Relaxed structures from a DFT study of adsorbed atomic C on the (111) surface of Ir (Fm-3m); unreconstructed, with the B step (close-packed, with a triangular microfacet), on the vicinal (332) surface with terraces 12.5 Å wide, one C per 8.1 Å of step

They can include metastable forms, forms that only their symmetry keeps from distorting, and reference structures, such as a clean host or a free molecule. Many lattices were held, and may come from another functional.

A slab (27 Ir atoms), relaxed in PBEsol with the first 13 atoms held:
27
Lattice="2.712 0 0 0 12.7206 0 0 0 24.6" pbc="T T F"
Ir 1.356 8.095 5.485
Ir 0 10.408 5.894
Ir 1.356 0 6.303
Ir 0 2.313 6.711
Ir 1.356 4.626 7.12
Ir 0 6.939 7.529
Ir 1.356 9.251 7.938
Ir 0 11.564 8.347
Ir 1.356 1.156 8.756
Ir 0 3.469 9.165
Ir 1.356 5.782 9.573
Ir 0 8.095 9.982
Ir 1.356 10.408 10.391
Ir 0 12.715 10.778
Ir 1.356 2.314 11.2
Ir 0 4.612 11.623
Ir 1.356 6.903 12.028
Ir 0 9.235 12.416
Ir 1.356 11.554 12.826
Ir 0 1.124 13.207
Ir 1.356 3.446 13.621
Ir 0 5.828 14.15
Ir 1.356 8.121 14.424
Ir 0 10.403 14.822
Ir 1.356 12.716 15.225
Ir 0 2.27 15.622
Ir 1.356 4.493 15.981

A slab (1 C and 81 Ir atoms), relaxed in PBEsol with the first 39 atoms held:
82
Lattice="8.1361 0 0 0 12.7206 0 0 0 24.6" pbc="T T F"
Ir 1.356 8.095 5.485
Ir 4.068 8.095 5.485
Ir 6.78 8.095 5.485
Ir 0 10.408 5.894
Ir 2.712 10.408 5.894
Ir 5.424 10.408 5.894
Ir 1.356 0 6.303
Ir 4.068 0 6.303
Ir 6.78 0 6.303
Ir 0 2.313 6.711
Ir 2.712 2.313 6.711
Ir 5.424 2.313 6.711
Ir 1.356 4.626 7.12
Ir 4.068 4.626 7.12
Ir 6.78 4.626 7.12
Ir 0 6.939 7.529
Ir 2.712 6.939 7.529
Ir 5.424 6.939 7.529
Ir 1.356 9.251 7.938
Ir 4.068 9.251 7.938
Ir 6.78 9.251 7.938
Ir 0 11.564 8.347
Ir 2.712 11.564 8.347
Ir 5.424 11.564 8.347
Ir 1.356 1.156 8.756
Ir 4.068 1.156 8.756
Ir 6.78 1.156 8.756
Ir 0 3.469 9.165
Ir 2.712 3.469 9.165
Ir 5.424 3.469 9.165
Ir 1.356 5.782 9.573
Ir 4.068 5.782 9.573
Ir 6.78 5.782 9.573
Ir 0 8.095 9.982
Ir 2.712 8.095 9.982
Ir 5.424 8.095 9.982
Ir 1.356 10.408 10.391
Ir 4.068 10.408 10.391
Ir 6.78 10.408 10.391
Ir 5.424 -0.001 10.775
Ir 2.718 12.717 10.782
Ir 8.13 12.717 10.782
Ir 1.356 2.313 11.196
Ir 4.072 2.315 11.205
Ir 6.776 2.315 11.205
Ir 0 4.607 11.621
Ir 2.712 4.607 11.621
Ir 5.424 4.609 11.621
Ir 1.356 6.902 12.02
Ir 4.07 6.9 12.026
Ir 6.779 6.9 12.026
Ir 0.01 9.242 12.428
Ir 2.702 9.242 12.428
Ir 5.424 9.236 12.42
Ir 4.057 11.55 12.835
Ir 6.791 11.55 12.835
Ir 1.356 11.556 12.8
Ir 0.008 1.114 13.218
Ir 2.704 1.114 13.218
Ir 5.424 1.123 13.202
Ir 1.356 3.442 13.619
Ir 4.067 3.45 13.624
Ir 6.781 3.45 13.624
Ir 2.718 5.814 14.139
Ir 5.424 5.818 14.136
Ir 8.131 5.814 14.139
Ir 1.356 8.06 14.411
Ir 4.071 8.095 14.427
Ir 6.778 8.095 14.427
Ir 5.424 10.396 14.839
Ir 2.784 10.353 14.88
Ir 8.064 10.353 14.88
Ir 4.111 0.03 15.225
Ir 6.737 0.03 15.225
Ir 1.356 0.06 15.303
Ir 2.719 2.292 15.636
Ir 5.424 2.291 15.625
Ir 8.129 2.292 15.636
Ir 1.356 4.509 15.981
Ir 4.066 4.512 15.983
Ir 6.782 4.512 15.983
C 1.356 10.98 16.036

A slab (1 C and 81 Ir atoms), relaxed in PBEsol with the first 39 atoms held:
82
Lattice="8.1361 0 0 0 12.7206 0 0 0 24.6" pbc="T T F"
Ir 1.356 8.095 5.485
Ir 4.068 8.095 5.485
Ir 6.78 8.095 5.485
Ir 0 10.408 5.894
Ir 2.712 10.408 5.894
Ir 5.424 10.408 5.894
Ir 1.356 0 6.303
Ir 4.068 0 6.303
Ir 6.78 0 6.303
Ir 0 2.313 6.711
Ir 2.712 2.313 6.711
Ir 5.424 2.313 6.711
Ir 1.356 4.626 7.12
Ir 4.068 4.626 7.12
Ir 6.78 4.626 7.12
Ir 0 6.939 7.529
Ir 2.712 6.939 7.529
Ir 5.424 6.939 7.529
Ir 1.356 9.251 7.938
Ir 4.068 9.251 7.938
Ir 6.78 9.251 7.938
Ir 0 11.564 8.347
Ir 2.712 11.564 8.347
Ir 5.424 11.564 8.347
Ir 1.356 1.156 8.756
Ir 4.068 1.156 8.756
Ir 6.78 1.156 8.756
Ir 0 3.469 9.165
Ir 2.712 3.469 9.165
Ir 5.424 3.469 9.165
Ir 1.356 5.782 9.573
Ir 4.068 5.782 9.573
Ir 6.78 5.782 9.573
Ir 0 8.095 9.982
Ir 2.712 8.095 9.982
Ir 5.424 8.095 9.982
Ir 1.356 10.408 10.391
Ir 4.068 10.408 10.391
Ir 6.78 10.408 10.391
Ir 0 12.714 10.783
Ir 2.714 12.718 10.785
Ir 5.422 12.718 10.785
Ir 1.358 2.313 11.204
Ir 4.068 2.332 11.181
Ir 6.778 2.313 11.204
Ir 0 4.612 11.621
Ir 2.71 4.609 11.623
Ir 5.426 4.609 11.623
Ir 1.357 6.902 12.023
Ir 4.068 6.897 12.021
Ir 6.779 6.902 12.023
Ir 0 9.242 12.419
Ir 2.707 9.236 12.417
Ir 5.429 9.236 12.417
Ir 1.348 11.557 12.83
Ir 4.068 11.56 12.833
Ir 6.788 11.557 12.83
Ir 0 1.118 13.209
Ir 2.709 1.124 13.206
Ir 5.427 1.124 13.206
Ir 1.357 3.439 13.623
Ir 4.068 3.449 13.616
Ir 6.779 3.439 13.623
Ir 0 5.819 14.134
Ir 2.716 5.828 14.139
Ir 5.42 5.828 14.139
Ir 1.353 8.112 14.417
Ir 4.068 8.103 14.419
Ir 6.783 8.112 14.417
Ir 2.754 10.374 14.815
Ir 5.382 10.374 14.815
Ir 0 10.309 14.926
Ir 4.068 0.004 15.226
Ir 1.426 0.013 15.343
Ir 6.711 0.013 15.343
Ir 0 2.334 15.633
Ir 2.712 2.283 15.62
Ir 5.424 2.283 15.62
Ir 1.365 4.516 15.976
Ir 4.068 4.509 15.98
Ir 6.771 4.516 15.976
C 0 11.762 16.22

A slab (1 C and 81 Ir atoms), relaxed in PBEsol with the first 39 atoms held:
82
Lattice="8.1361 0 0 0 12.7206 0 0 0 24.6" pbc="T T F"
Ir 1.356 8.095 5.485
Ir 4.068 8.095 5.485
Ir 6.78 8.095 5.485
Ir 0 10.408 5.894
Ir 2.712 10.408 5.894
Ir 5.424 10.408 5.894
Ir 1.356 0 6.303
Ir 4.068 0 6.303
Ir 6.78 0 6.303
Ir 0 2.313 6.711
Ir 2.712 2.313 6.711
Ir 5.424 2.313 6.711
Ir 1.356 4.626 7.12
Ir 4.068 4.626 7.12
Ir 6.78 4.626 7.12
Ir 0 6.939 7.529
Ir 2.712 6.939 7.529
Ir 5.424 6.939 7.529
Ir 1.356 9.251 7.938
Ir 4.068 9.251 7.938
Ir 6.78 9.251 7.938
Ir 0 11.564 8.347
Ir 2.712 11.564 8.347
Ir 5.424 11.564 8.347
Ir 1.356 1.156 8.756
Ir 4.068 1.156 8.756
Ir 6.78 1.156 8.756
Ir 0 3.469 9.165
Ir 2.712 3.469 9.165
Ir 5.424 3.469 9.165
Ir 1.356 5.782 9.573
Ir 4.068 5.782 9.573
Ir 6.78 5.782 9.573
Ir 0 8.095 9.982
Ir 2.712 8.095 9.982
Ir 5.424 8.095 9.982
Ir 1.356 10.408 10.391
Ir 4.068 10.408 10.391
Ir 6.78 10.408 10.391
Ir 0 12.715 10.776
Ir 2.713 12.712 10.78
Ir 5.423 12.712 10.78
Ir 1.357 2.311 11.199
Ir 4.068 2.312 11.199
Ir 6.779 2.311 11.199
Ir 0 4.605 11.608
Ir 2.711 4.612 11.621
Ir 5.426 4.612 11.621
Ir 1.358 6.913 12.03
Ir 4.068 6.909 12.029
Ir 6.778 6.913 12.03
Ir 0 9.238 12.416
Ir 2.709 9.234 12.414
Ir 5.427 9.234 12.414
Ir 4.068 11.549 12.826
Ir 1.358 11.551 12.827
Ir 6.778 11.551 12.827
Ir 0 1.126 13.202
Ir 2.713 1.129 13.207
Ir 5.423 1.129 13.207
Ir 4.068 3.445 13.62
Ir 1.353 3.459 13.621
Ir 6.783 3.459 13.621
Ir 0 5.772 14.137
Ir 2.747 5.798 14.144
Ir 5.389 5.798 14.144
Ir 4.068 8.122 14.421
Ir 1.39 8.121 14.542
Ir 6.746 8.121 14.542
Ir 2.708 10.403 14.818
Ir 5.428 10.403 14.818
Ir 0 10.458 14.827
Ir 1.363 0.001 15.224
Ir 4.068 0.004 15.225
Ir 6.773 0.001 15.224
Ir 0 2.274 15.621
Ir 2.702 2.269 15.624
Ir 5.434 2.269 15.624
C 0 7.187 15.558
Ir 1.379 4.479 16.011
Ir 4.068 4.477 15.996
Ir 6.757 4.479 16.011

A slab (1 C and 81 Ir atoms), relaxed in PBEsol with the first 39 atoms held:
82
Lattice="8.1361 0 0 0 12.7206 0 0 0 24.6" pbc="T T F"
Ir 1.356 8.095 5.485
Ir 4.068 8.095 5.485
Ir 6.78 8.095 5.485
Ir 0 10.408 5.894
Ir 2.712 10.408 5.894
Ir 5.424 10.408 5.894
Ir 1.356 0 6.303
Ir 4.068 0 6.303
Ir 6.78 0 6.303
Ir 0 2.313 6.711
Ir 2.712 2.313 6.711
Ir 5.424 2.313 6.711
Ir 1.356 4.626 7.12
Ir 4.068 4.626 7.12
Ir 6.78 4.626 7.12
Ir 0 6.939 7.529
Ir 2.712 6.939 7.529
Ir 5.424 6.939 7.529
Ir 1.356 9.251 7.938
Ir 4.068 9.251 7.938
Ir 6.78 9.251 7.938
Ir 0 11.564 8.347
Ir 2.712 11.564 8.347
Ir 5.424 11.564 8.347
Ir 1.356 1.156 8.756
Ir 4.068 1.156 8.756
Ir 6.78 1.156 8.756
Ir 0 3.469 9.165
Ir 2.712 3.469 9.165
Ir 5.424 3.469 9.165
Ir 1.356 5.782 9.573
Ir 4.068 5.782 9.573
Ir 6.78 5.782 9.573
Ir 0 8.095 9.982
Ir 2.712 8.095 9.982
Ir 5.424 8.095 9.982
Ir 1.356 10.408 10.391
Ir 4.068 10.408 10.391
Ir 6.78 10.408 10.391
Ir 2.714 12.711 10.776
Ir 5.424 12.715 10.78
Ir 8.134 12.711 10.776
Ir 1.356 2.308 11.204
Ir 4.07 2.314 11.202
Ir 6.778 2.314 11.202
Ir 2.717 4.611 11.626
Ir 5.424 4.612 11.622
Ir 8.131 4.611 11.626
Ir 1.356 6.901 12.016
Ir 4.071 6.911 12.018
Ir 6.777 6.911 12.018
Ir 0.001 9.23 12.414
Ir 2.711 9.23 12.414
Ir 5.424 9.232 12.413
Ir 1.356 11.548 12.821
Ir 4.069 11.55 12.822
Ir 6.779 11.55 12.822
Ir 0.009 1.132 13.223
Ir 2.703 1.132 13.223
Ir 5.424 1.121 13.212
Ir 4.054 3.44 13.633
Ir 6.795 3.44 13.633
Ir 1.356 3.456 13.625
Ir 2.715 5.809 14.134
Ir 5.424 5.831 14.124
Ir 8.133 5.809 14.134
Ir 1.356 8.106 14.418
Ir 4.067 8.109 14.42
Ir 6.782 8.109 14.42
Ir 2.716 10.385 14.817
Ir 5.424 10.388 14.817
Ir 8.132 10.385 14.817
Ir 1.356 12.655 15.21
Ir 4.075 12.682 15.231
Ir 6.773 12.682 15.231
Ir 5.424 2.281 15.647
Ir 2.794 2.194 15.678
Ir 8.054 2.194 15.678
Ir 4.11 4.535 15.975
Ir 6.738 4.535 15.975
Ir 1.356 4.654 16.051
C 1.356 2.901 16.783

A slab (1 C and 81 Ir atoms), relaxed in PBEsol with the first 39 atoms held:
82
Lattice="8.1361 0 0 0 12.7206 0 0 0 24.6" pbc="T T F"
Ir 1.356 8.095 5.485
Ir 4.068 8.095 5.485
Ir 6.78 8.095 5.485
Ir 0 10.408 5.894
Ir 2.712 10.408 5.894
Ir 5.424 10.408 5.894
Ir 1.356 0 6.303
Ir 4.068 0 6.303
Ir 6.78 0 6.303
Ir 0 2.313 6.711
Ir 2.712 2.313 6.711
Ir 5.424 2.313 6.711
Ir 1.356 4.626 7.12
Ir 4.068 4.626 7.12
Ir 6.78 4.626 7.12
Ir 0 6.939 7.529
Ir 2.712 6.939 7.529
Ir 5.424 6.939 7.529
Ir 1.356 9.251 7.938
Ir 4.068 9.251 7.938
Ir 6.78 9.251 7.938
Ir 0 11.564 8.347
Ir 2.712 11.564 8.347
Ir 5.424 11.564 8.347
Ir 1.356 1.156 8.756
Ir 4.068 1.156 8.756
Ir 6.78 1.156 8.756
Ir 0 3.469 9.165
Ir 2.712 3.469 9.165
Ir 5.424 3.469 9.165
Ir 1.356 5.782 9.573
Ir 4.068 5.782 9.573
Ir 6.78 5.782 9.573
Ir 0 8.095 9.982
Ir 2.712 8.095 9.982
Ir 5.424 8.095 9.982
Ir 1.356 10.408 10.391
Ir 4.068 10.408 10.391
Ir 6.78 10.408 10.391
Ir 0 12.713 10.777
Ir 2.71 12.716 10.777
Ir 5.426 12.716 10.777
Ir 1.357 2.307 11.193
Ir 4.068 2.316 11.198
Ir 6.779 2.307 11.193
Ir 0 4.606 11.624
Ir 2.713 4.616 11.634
Ir 5.423 4.616 11.634
Ir 1.356 6.9 12.033
Ir 4.068 6.917 12.009
Ir 6.78 6.9 12.033
Ir 0 9.238 12.42
Ir 2.711 9.235 12.415
Ir 5.425 9.235 12.415
Ir 4.068 11.546 12.816
Ir 1.355 11.555 12.825
Ir 6.781 11.555 12.825
Ir 0 1.145 13.224
Ir 2.71 1.123 13.203
Ir 5.426 1.123 13.203
Ir 1.352 3.449 13.627
Ir 4.068 3.447 13.617
Ir 6.784 3.449 13.627
Ir 0 5.807 14.101
Ir 2.711 5.84 14.145
Ir 5.425 5.84 14.145
Ir 1.354 8.117 14.423
Ir 4.068 8.128 14.426
Ir 6.782 8.117 14.423
Ir 0 10.399 14.819
Ir 2.709 10.397 14.819
Ir 5.427 10.397 14.819
Ir 1.353 -0.001 15.223
Ir 6.783 -0.001 15.223
Ir 4.068 12.693 15.219
Ir 2.754 2.227 15.61
Ir 5.382 2.227 15.61
Ir 0 2.227 15.749
Ir 1.453 4.482 16.046
Ir 4.068 4.491 15.977
Ir 6.683 4.482 16.046
C 0 3.78 17.081

A slab (1 C and 81 Ir atoms), relaxed in PBEsol with the first 39 atoms held:
82
Lattice="8.1361 0 0 0 12.7206 0 0 0 24.6" pbc="T T F"
Ir 1.356 8.095 5.485
Ir 4.068 8.095 5.485
Ir 6.78 8.095 5.485
Ir 0 10.408 5.894
Ir 2.712 10.408 5.894
Ir 5.424 10.408 5.894
Ir 1.356 0 6.303
Ir 4.068 0 6.303
Ir 6.78 0 6.303
Ir 0 2.313 6.711
Ir 2.712 2.313 6.711
Ir 5.424 2.313 6.711
Ir 1.356 4.626 7.12
Ir 4.068 4.626 7.12
Ir 6.78 4.626 7.12
Ir 0 6.939 7.529
Ir 2.712 6.939 7.529
Ir 5.424 6.939 7.529
Ir 1.356 9.251 7.938
Ir 4.068 9.251 7.938
Ir 6.78 9.251 7.938
Ir 0 11.564 8.347
Ir 2.712 11.564 8.347
Ir 5.424 11.564 8.347
Ir 1.356 1.156 8.756
Ir 4.068 1.156 8.756
Ir 6.78 1.156 8.756
Ir 0 3.469 9.165
Ir 2.712 3.469 9.165
Ir 5.424 3.469 9.165
Ir 1.356 5.782 9.573
Ir 4.068 5.782 9.573
Ir 6.78 5.782 9.573
Ir 0 8.095 9.982
Ir 2.712 8.095 9.982
Ir 5.424 8.095 9.982
Ir 1.356 10.408 10.391
Ir 4.068 10.408 10.391
Ir 6.78 10.408 10.391
Ir 2.719 0 10.774
Ir 5.417 0 10.774
Ir 0 12.715 10.779
Ir 1.356 2.312 11.197
Ir 4.068 2.316 11.208
Ir 6.78 2.312 11.197
Ir 0 4.615 11.622
Ir 2.712 4.61 11.616
Ir 5.424 4.61 11.616
Ir 1.355 6.907 12.027
Ir 4.068 6.905 12.022
Ir 6.782 6.907 12.027
Ir 2.705 9.242 12.415
Ir 5.431 9.242 12.415
Ir 0 9.254 12.417
Ir 1.331 11.541 12.828
Ir 6.805 11.541 12.828
Ir 4.068 11.556 12.824
Ir 0 1.117 13.201
Ir 2.712 1.119 13.206
Ir 5.424 1.119 13.206
Ir 1.358 3.446 13.616
Ir 6.778 3.446 13.616
Ir 4.068 3.464 13.618
Ir 0 5.834 14.144
Ir 2.709 5.828 14.137
Ir 5.427 5.828 14.137
Ir 1.368 8.117 14.42
Ir 4.068 8.118 14.417
Ir 6.768 8.117 14.42
Ir 2.729 10.4 14.813
Ir 5.408 10.4 14.813
Ir 1.353 0.011 15.22
Ir 4.068 0.003 15.218
Ir 6.783 0.011 15.22
Ir 0 10.336 15.257
Ir 0 2.28 15.614
Ir 2.713 2.272 15.616
Ir 5.423 2.272 15.616
Ir 1.356 4.498 15.973
Ir 4.068 4.5 15.977
Ir 6.78 4.498 15.973
C 0 10.035 16.953

A slab (1 C and 81 Ir atoms), relaxed in PBEsol with the first 39 atoms held:
82
Lattice="8.1361 0 0 0 12.7206 0 0 0 24.6" pbc="T T F"
Ir 1.356 8.095 5.485
Ir 4.068 8.095 5.485
Ir 6.78 8.095 5.485
Ir 0 10.408 5.894
Ir 2.712 10.408 5.894
Ir 5.424 10.408 5.894
Ir 1.356 0 6.303
Ir 4.068 0 6.303
Ir 6.78 0 6.303
Ir 0 2.313 6.711
Ir 2.712 2.313 6.711
Ir 5.424 2.313 6.711
Ir 1.356 4.626 7.12
Ir 4.068 4.626 7.12
Ir 6.78 4.626 7.12
Ir 0 6.939 7.529
Ir 2.712 6.939 7.529
Ir 5.424 6.939 7.529
Ir 1.356 9.251 7.938
Ir 4.068 9.251 7.938
Ir 6.78 9.251 7.938
Ir 0 11.564 8.347
Ir 2.712 11.564 8.347
Ir 5.424 11.564 8.347
Ir 1.356 1.156 8.756
Ir 4.068 1.156 8.756
Ir 6.78 1.156 8.756
Ir 0 3.469 9.165
Ir 2.712 3.469 9.165
Ir 5.424 3.469 9.165
Ir 1.356 5.782 9.573
Ir 4.068 5.782 9.573
Ir 6.78 5.782 9.573
Ir 0 8.095 9.982
Ir 2.712 8.095 9.982
Ir 5.424 8.095 9.982
Ir 1.356 10.408 10.391
Ir 4.068 10.408 10.391
Ir 6.78 10.408 10.391
Ir 2.714 12.712 10.78
Ir 5.424 12.714 10.776
Ir 8.134 12.712 10.78
Ir 1.356 2.297 11.171
Ir 4.066 2.313 11.197
Ir 6.782 2.313 11.197
Ir 2.715 4.609 11.622
Ir 5.424 4.614 11.625
Ir 8.133 4.609 11.622
Ir 1.356 6.9 12.034
Ir 4.069 6.905 12.031
Ir 6.779 6.905 12.031
Ir 0.001 9.234 12.419
Ir 2.711 9.234 12.419
Ir 5.424 9.233 12.418
Ir 4.066 11.55 12.82
Ir 6.782 11.55 12.82
Ir 1.356 11.56 12.83
Ir 0.002 1.134 13.212
Ir 2.71 1.134 13.212
Ir 5.424 1.118 13.203
Ir 4.063 3.444 13.618
Ir 6.785 3.444 13.618
Ir 1.356 3.453 13.61
Ir 0.013 5.809 14.143
Ir 2.7 5.809 14.143
Ir 5.424 5.837 14.15
Ir 1.356 8.114 14.424
Ir 4.071 8.125 14.427
Ir 6.778 8.125 14.427
Ir 0.002 10.4 14.822
Ir 2.71 10.4 14.822
Ir 5.424 10.415 14.822
Ir 1.356 0.004 15.226
Ir 4.072 12.713 15.222
Ir 6.777 12.713 15.222
Ir 0.009 2.279 15.62
Ir 2.703 2.279 15.62
Ir 5.424 2.259 15.615
Ir 4.109 4.483 15.972
Ir 6.739 4.483 15.972
Ir 1.356 4.57 16.165
C 1.356 5.2 17.763

A slab (1 C and 81 Ir atoms), relaxed in PBEsol with the first 39 atoms held:
82
Lattice="8.1361 0 0 0 12.7206 0 0 0 24.6" pbc="T T F"
Ir 1.356 8.095 5.485
Ir 4.068 8.095 5.485
Ir 6.78 8.095 5.485
Ir 0 10.408 5.894
Ir 2.712 10.408 5.894
Ir 5.424 10.408 5.894
Ir 1.356 0 6.303
Ir 4.068 0 6.303
Ir 6.78 0 6.303
Ir 0 2.313 6.711
Ir 2.712 2.313 6.711
Ir 5.424 2.313 6.711
Ir 1.356 4.626 7.12
Ir 4.068 4.626 7.12
Ir 6.78 4.626 7.12
Ir 0 6.939 7.529
Ir 2.712 6.939 7.529
Ir 5.424 6.939 7.529
Ir 1.356 9.251 7.938
Ir 4.068 9.251 7.938
Ir 6.78 9.251 7.938
Ir 0 11.564 8.347
Ir 2.712 11.564 8.347
Ir 5.424 11.564 8.347
Ir 1.356 1.156 8.756
Ir 4.068 1.156 8.756
Ir 6.78 1.156 8.756
Ir 0 3.469 9.165
Ir 2.712 3.469 9.165
Ir 5.424 3.469 9.165
Ir 1.356 5.782 9.573
Ir 4.068 5.782 9.573
Ir 6.78 5.782 9.573
Ir 0 8.095 9.982
Ir 2.712 8.095 9.982
Ir 5.424 8.095 9.982
Ir 1.356 10.408 10.391
Ir 4.068 10.408 10.391
Ir 6.78 10.408 10.391
Ir -0.001 12.712 10.778
Ir 2.713 12.712 10.778
Ir 5.424 12.716 10.778
Ir 1.356 2.31 11.194
Ir 4.07 2.311 11.201
Ir 6.778 2.311 11.201
Ir 0.004 4.603 11.616
Ir 2.708 4.603 11.616
Ir 5.424 4.612 11.624
Ir 1.356 6.917 12.007
Ir 4.067 6.905 12.029
Ir 6.781 6.905 12.029
Ir 0.009 9.23 12.424
Ir 2.703 9.23 12.424
Ir 5.424 9.241 12.405
Ir 4.062 11.549 12.821
Ir 6.786 11.549 12.821
Ir 1.356 11.559 12.826
Ir 2.718 1.123 13.211
Ir 5.424 1.125 13.211
Ir 8.131 1.123 13.211
Ir 1.356 3.422 13.623
Ir 4.06 3.453 13.626
Ir 6.788 3.453 13.626
Ir 2.779 5.799 14.091
Ir 8.069 5.799 14.091
Ir 5.424 5.844 14.194
Ir 4.104 8.152 14.422
Ir 6.744 8.152 14.422
Ir 1.356 8.14 14.539
Ir 0.005 10.407 14.826
Ir 2.707 10.407 14.826
Ir 5.424 10.425 14.82
Ir 1.356 0.002 15.229
Ir 4.073 12.706 15.224
Ir 6.775 12.706 15.224
C 1.356 6.407 15.471
Ir 5.424 2.246 15.626
Ir 0.009 2.275 15.625
Ir 2.703 2.275 15.625
Ir 1.356 4.521 16.032
Ir 4.112 4.457 16.012
Ir 6.736 4.457 16.012

A slab (1 C and 81 Ir atoms), relaxed in PBEsol with the first 39 atoms held:
82
Lattice="8.1361 0 0 0 12.7206 0 0 0 24.6" pbc="T T F"
Ir 1.356 8.095 5.485
Ir 4.068 8.095 5.485
Ir 6.78 8.095 5.485
Ir 0 10.408 5.894
Ir 2.712 10.408 5.894
Ir 5.424 10.408 5.894
Ir 1.356 0 6.303
Ir 4.068 0 6.303
Ir 6.78 0 6.303
Ir 0 2.313 6.711
Ir 2.712 2.313 6.711
Ir 5.424 2.313 6.711
Ir 1.356 4.626 7.12
Ir 4.068 4.626 7.12
Ir 6.78 4.626 7.12
Ir 0 6.939 7.529
Ir 2.712 6.939 7.529
Ir 5.424 6.939 7.529
Ir 1.356 9.251 7.938
Ir 4.068 9.251 7.938
Ir 6.78 9.251 7.938
Ir 0 11.564 8.347
Ir 2.712 11.564 8.347
Ir 5.424 11.564 8.347
Ir 1.356 1.156 8.756
Ir 4.068 1.156 8.756
Ir 6.78 1.156 8.756
Ir 0 3.469 9.165
Ir 2.712 3.469 9.165
Ir 5.424 3.469 9.165
Ir 1.356 5.782 9.573
Ir 4.068 5.782 9.573
Ir 6.78 5.782 9.573
Ir 0 8.095 9.982
Ir 2.712 8.095 9.982
Ir 5.424 8.095 9.982
Ir 1.356 10.408 10.391
Ir 4.068 10.408 10.391
Ir 6.78 10.408 10.391
Ir 0 12.716 10.78
Ir 2.712 12.718 10.785
Ir 5.424 12.716 10.78
Ir 1.354 2.303 11.182
Ir 4.07 2.303 11.182
Ir 6.78 2.315 11.202
Ir 2.712 4.602 11.621
Ir 5.425 4.609 11.629
Ir 8.135 4.609 11.629
Ir 1.351 6.904 12.027
Ir 4.073 6.904 12.027
Ir 6.78 6.905 12.026
Ir 0 9.238 12.416
Ir 2.712 9.237 12.415
Ir 5.424 9.238 12.416
Ir 6.78 11.546 12.815
Ir 1.356 11.553 12.823
Ir 4.068 11.553 12.823
Ir 0.002 1.128 13.208
Ir 2.712 1.137 13.215
Ir 5.423 1.128 13.208
Ir 6.78 3.443 13.619
Ir 1.363 3.461 13.648
Ir 4.061 3.461 13.648
Ir 0.002 5.84 14.148
Ir 2.712 5.822 14.081
Ir 5.422 5.84 14.148
Ir 1.358 8.119 14.42
Ir 4.066 8.119 14.42
Ir 6.78 8.126 14.426
Ir 0 10.405 14.821
Ir 2.712 10.399 14.818
Ir 5.424 10.405 14.821
Ir 1.352 12.709 15.223
Ir 4.072 12.709 15.223
Ir 6.78 12.702 15.216
Ir 2.712 2.227 15.616
Ir 5.437 2.242 15.632
Ir 8.123 2.242 15.632
Ir 1.286 4.502 16.047
Ir 4.138 4.502 16.047
Ir 6.78 4.491 15.982
C 2.712 4.841 17.188
